Computed values

Within AM05, Se substituting for Cl (site 2 of 4) in AgCl (space group R3m) (1 in 16) (remark: doubtful: the moment doesn't fit the electron count, so bands are partly filled on this k-mesh) is found to have a total spin magnetic moment of the cell of 0.700 Bohr magnetons and a largest local spin magnetic moment μ$_{spin}$ of 0.178 Bohr magnetons.
A neutral boron-site vacancy (VB) in alpha-CaB$_{2}$H$_{8}$ (space group No. 70) (44-atom cell) was studied in vdW-DF-cx, where its total spin magnetic moment of the cell equals 1 Bohr magnetons and its largest local spin magnetic moment μ$_{spin}$ equals 0.261 Bohr magnetons.
A platinum substitutional on zinc (PtZn) in orthorhombic ZnSiN$_{2}$ (space group No. 33) (1 in 8) was studied in optB86b-vdW, where its total spin magnetic moment of the cell equals 1.999 Bohr magnetons and its largest local spin magnetic moment μ$_{spin}$ equals 1.023 Bohr magnetons.
Within rVV10, a neutral hydrogen interstitial (H$_{i}$) in Ca$_{2}$PbI$_{6}$ (space group No. 162) (27-atom cell) is found to have a total spin magnetic moment of the cell of 1 Bohr magnetons and a largest local spin magnetic moment μ$_{spin}$ of 0.423 Bohr magnetons.
A tin substitutional on arsenic (SnAs) (site 1 of 3) in Al$_{6}$PAs$_{5}$ (space group No. 21) (1 in 10) was studied in optB86b-vdW (remark: doubtful), where its total spin magnetic moment of the cell equals 0.002 Bohr magnetons and its largest local spin magnetic moment μ$_{spin}$ equals 0.000 Bohr magnetons.
A neutral phosphorus-site vacancy (VP) (site 5 of 6) in In$_{3}$GaAl$_{2}$P$_{6}$ (space group No. 6) (24-atom cell) was studied in DFT (PBEsol) (remark: doubtful: the moment doesn't fit the electron count, so bands are partly filled on this k-mesh), where its total spin magnetic moment of the cell equals 0.778 Bohr magnetons and its largest local spin magnetic moment μ$_{spin}$ equals 0.088 Bohr magnetons.
Within rVV10, a mercury substitutional on gallium (HgGa) (site 3 of 5) in In$_{3}$Ga$_{5}$TeSe$_{7}$ (space group No. 156) (1 in 15) (remark: doubtful) is found to have a total spin magnetic moment of the cell of 0.117 Bohr magnetons and a largest local spin magnetic moment μ$_{spin}$ of 0.030 Bohr magnetons.
Within DFT (LDA), a neutral aluminum-site vacancy (VAl) (site 1 of 4) in Ga$_{3}$Al$_{4}$P$_{6}$As (space group No. 8) (28-atom cell) (remark: doubtful: the moment doesn't fit the electron count, so bands are partly filled on this k-mesh) is found to have a total spin magnetic moment of the cell of 0.590 Bohr magnetons and a largest local spin magnetic moment μ$_{spin}$ of 0.087 Bohr magnetons.